When an O atom (of a hydroxyl; neighbours Ga at 1.92 Å (which has 5 O), Ga at 2.06 Å (5 O); H at 0.979 Å; 0.98 Å from the defect) at interstitial H (charge -1; as a hydroxyl; nearest metals Ga at 2.4 Å, Ga at 2.6 Å, Zn at 2.9 Å, In at 2.9 Å and Zn at 3.0 Å) in amorphous InGaZnO4 is calculated with DFT (r2SCAN) (remark: not checked against measurements; a learned potential made the glass; it may ionize in a larger cell; metals trap two of the electrons, and in HSE06 such forms are almost never as stable as charge +1; includes a lasting rearrangement of the glass; without the cell's charged background, about 0.2 eV higher per unit of positive charge; with the core hole its sign may differ), the initial-state O 1s core-level binding energy shift relative to the O average in the defect-free film is 1.08 eV and the initial-state oxygen 1s core-electron binding energy minus that of the same atom without the defect is 0.66 eV.
We ran PBE0-D3(BJ)//ωB97X-D3(BJ) on the gas-phase dissociative ionization e⁻ + C2HF → C2H + F⁺ + 2 e⁻ (parent molecule: fluoroacetylene) and found that its thermochemical threshold Eth(0 K) is 23.08 eV.
We ran ωB97M-V/C-PCM//B3LYP-D4 on the transformation of Hf(OH)₃(OHfF(OH)₂) into HfFCl(OH)₂ and Hf(OH)₄ by reaction with HCl under aqueous conditions (undissociated molecules at 1 mol/L in pure water, no explicit solvent) (remark: checked against only a few measurements) and found that its ΔG of reaction (25 °C) is -33.4 kJ mol⁻¹.
We ran DFT (LDA) on polar orthorhombic (Pca21) HfO2 with Ce on 6.25% of the cation sites ((001) film at -2% biaxial strain, one quasi-random Hf30Ce2O64 cell) (remark: not checked against measurements) and found that its lattice constant a is 5.096 angstrom, its b lattice parameter is 4.906 angstrom and its cell parameter c is 5.102 angstrom.
When a substitutional Er dopant in C (space group Fd-3m) (with chemical potentials relative to the elements of 0 eV for Er and 0 eV for C) is calculated with r2SCAN with HSE06 band edges (remark: not converged with the cell's size; the defect may not keep this charge in a larger cell; an unsure finite-size correction; the guest's 4f shell is frozen; not checked against measurements), the formation energy in the +3 charge state with the Fermi level at the valence band maximum is 15.20 eV.
When one sodium atom on an unsupported 1T-phase HfS₂ monolayer with one sulfur vacancy on the upper side is calculated with HSE06+rVV10 on r2SCAN+rVV10 geometries (remark: the same calculation in r2SCAN+rVV10 missed its lab check), the energy at the penetration transition state, referenced to the free atom is 1.42 eV and the energy at the through-sheet saddle point with respect to an adatom on the defect-free sheet is 3.68 eV.
When S on Al's site at the 1/2⟨110⟩ edge dislocation in Al (space group Fm-3m) (Burgers vector 1/2⟨110⟩, line along ⟨112⟩, glide plane (111), one defect per 9.8 Å of line) is calculated with DFT (PBEsol), the distance between S and its closest neighboring atom at the core is 2.39 angstrom, the Loewdin partial charge of the sulfur atom at the dislocation core is -0.13 e, the distance of the lowest-energy site from the dislocation core centre is 1.5 angstrom and the excess Voronoi volume of its most stable site in the clean dislocation core is 7.4 %.
When the isolated neutral P–Y diatomic system (lowest electronic state found, spin-unrestricted) is calculated with scalar-relativistic CCSD(T) (remark: unlike r2SCAN's), the net unpaired electron count at an internuclear distance of 1.2 Å is 0.00, the net unpaired electron count at an internuclear distance of 1.3 Å is 0.00 and the net unpaired electron count at an internuclear distance of 1.5 Å is 0.00.
We ran r2SCAN+rVV10 on layered hexagonal (held flat) GaN with Mg on 33.3% of the cation sites and Ta on 16.7% of the cation sites (stress-free, one quasi-random Ga24Mg16Ta8N48 cell) (remark: not checked against measurements) and found that its energy relative to the wurtzite-type (B4) structure is 109.9 meV per formula unit.
We ran r2SCAN+rVV10 on the reaction O-H* + MoO2Br2 → O-MoOBr2(OH)* on model native oxide of Cu: Cu₂O(100), bridging OH coverage 5.6 per nm² (1.43 nm² cell) (remark: this method missed its lab check on barriers; an electron probably moves on adsorption) and found that its activation energy from the adsorbed state is 1.17 eV.
We ran transition-state theory on ωB97M-V//r2SCAN+rVV10 on the etch step (*Si)3SiH + HF(g) + NH3(g) → (*Si)3SiF + H2(g) + NH3(g) (HF replacing H, with NH3 as the proton's relay) on Si(111):H with one H per top Si (1.15 nm² cell) (remark: r2SCAN+rVV10 missed its lab check on barriers) and found that its log10 of the rate constant (s⁻¹) from the adsorbed state at 25 °C is -3.5, its log10 of the rate constant (s⁻¹) from the adsorbed state at 250 °C is 2.6 and its log10 of the rate constant (s⁻¹) from the adsorbed state at 600 °C is 5.8.
When gaseous La(iPrCp)2 (name: bis(isopropylcyclopentadienyl)lanthanum) is calculated with B2GP-PLYP-D3(BJ)//ωB97X-D3(BJ) (remark: not checked against measurements), the vertical ionisation energy (VIE) is 4.38 eV and the adiabatic IE with rearrangement upon ionization is 4.04 eV.